Formula; Symmetry; System; Functional; Remark; Result
zinc-blende InP; F-43m; Si on In's site next to a vacancy of In, charge -1, C1 symmetry, local vibrational mode: the 2nd highest of 7; r2SCAN meta-GGA; a nearby empty level may soften the modes too much; "harmonic vibrational wavenumber 396 1/cm; harmonic wavenumber for a supercell of 64 lattice sites with single-k-point sampling 398 1/cm; ω_harm (defect ²⁸Si → ³⁰Si) 389 1/cm"
(0001)-oriented β-Si3N4 with 6.0 NH2 and 6.0 NH surface species per nm²; -; band of the antisymmetric N-H stretch of weakly hydrogen-bonded NH2 bonded to Si (one mode per cell) at the reacting site before the step N-H* + SiCl4 → N-SiCl3* + HCl, A_cell = 1.5 nm²; DFT (PBEsol); such values missed their lab check in r2SCAN+rVV10; ω_harm 3509 1/cm
Si0.5Ge0.5(100), with OH on each dimer's Si and H on its Ge, on alternate sides of the row; -; loss peak (mostly the Ge-H stretch of GeH bonded to three Si) in the infrared difference spectrum (after less before, reacting groups only, field normal to the surface, 20 cm-1 line width) of the step O-H* + SiMe3(NMe2) → O-SiMe3* + HNMe2, A_cell = 1.2 nm²; r2SCAN+rVV10; "one random arrangement of the alloy; the product may have lower forms"; ω_harm 2039 1/cm
hydroxylated α-cristobalite SiO2(101) (single silanols, 4.9 OH/nm²); -; "band of the umbrella of CH3 bonded to C (mixed with the wag of CH2 bonded to C and O; 2 modes per cell) at the reacting site after the step O-H* + SiMe3(OEt) → O-SiMe2(OEt)* + CH4, A_cell = 1.6 nm²"; r2SCAN+rVV10; "such values missed their lab check in r2SCAN+rVV10; the product may have lower forms"; "harmonic band position averaged over modes with intensities as weights 1405 1/cm; harmonic frequency with H replaced by D 1178 1/cm"
W(110) with no preadsorbed species; -; "band of the C-C stretch of CH bonded to two C and W (mixed with the bend of CH bonded to two C and W; bend of CH bonded to two C and two W; the 3rd highest in wavenumber of 3 such; one mode per cell) at the reacting site after the step aniline → NHPh* + H* (aniline dissociates at a bond to H), A_cell = 1.1 nm²"; rev-vdW-DF2; "such values missed their lab check in r2SCAN+rVV10; the product may have lower forms"; ω_harm 879 1/cm
amorphous InGaZnO4 with 6.9 OH/nm²; -; band of the O-H stretch of OH bonded to two Zn (one mode per cell) at the reacting site before the step O-H* + HfCl4 → O-HfCl3* + HCl, A_cell = 1.2 nm²; rev-vdW-DF2; "such values missed their lab check in r2SCAN+rVV10; one small patch, and a learned potential made the glass"; ω_harm 3507 1/cm
zircon (ZrSiO4); -; defect pair of a silicon monovacancy and a hydrogen interstitial (V_Si–H_i), charge -3, C1 but nearly Cs symmetry, local vibrational mode: the only one, mainly a stretch of O-H; PBEsol at r2SCAN's lattice; -; harmonic vibrational wavenumber 3124 1/cm
amorphous Al2O3 with 7.2 OH/nm²; -; "band of the bend of OH bonded to two Al (the highest in wavenumber of 3 such; 2 modes per cell) at the reacting site before the step O-H* + HfCl4 → O-HfCl3* + HCl, A_cell = 1.1 nm²"; r2SCAN+rVV10; "such values missed their lab check in r2SCAN+rVV10; one small patch, and a learned potential made the glass; other bonds also changed, which the equation doesn't show"; "harmonic band position averaged over modes with intensities as weights 1088 1/cm; harmonic frequency with H replaced by D 809 1/cm"